r²SCAN+D4 gives NbOF3 in P212121, orthorhombic a cell volume per atom of 13.1 Å³/atom. r²SCAN+U predicts that Cu2NiSiO5 in C2/c, monoclinic has an incompressibility of 102 GPa. DFT-HSE06 predicts that HgZnSn2As4 in I-4 (remark: without spin-orbit coupling) has a calculated E_g of 0.09 eV. DFT-r2SCAN gives PdPtTe3 in R-3m, rhombohedral an electron mean free path–resistivity product λρ_0 of 22.3 10⁻¹⁶ Ω m², a resistivity–mean free path product along the most favorable axis of 17.8 10⁻¹⁶ Ω m², a ρλ figure of merit along the least favorable axis of 44.8 10⁻¹⁶ Ω m² and a current spin polarization (I_maj − I_min)/(I_maj + I_min) of 0.00 %.